DFT results

When F8HK3Sn in #15 is calculated with DFT (r2SCAN) (remark: has imaginary modes), the most imaginary phonon frequency is -27 cm-1, the highest phonon frequency is 1698 cm-1 and the highest longitudinal phonon frequency at gamma is 1698 cm-1. We ran r2SCAN+U on CaY2MoO6 in P1 (remark: without LO-TO splitting) and found that its highest zone-center phonon frequency is 648 cm⁻¹. When Ag6F12Se in #148 is calculated with DFT (r2SCAN) (remark: has imaginary modes; may be too low, without LO-TO splitting), the highest phonon frequency is 486 cm-1. When Cu4FeGe2S7 in C2 is calculated with DFT (r2SCAN), the highest phonon frequency is 399 cm-1, the highest longitudinal phonon frequency at gamma is 394 cm-1, the mean phonon frequency is 212 cm-1, the Debye temperature of the mean phonon frequency is 406 K, the widest phonon gap is 61 cm-1 and the zero point energy is 39.4 meV/atom.